Q: What does HSE06 give for Fe6BSiGe in #174 (remark: doubtful: it includes the strain energy of another functional's geometry)?
A: The E_mix (ref. Fe6BGe2 and Fe6BSi2, both P-62m) is -5.586 meV/atom.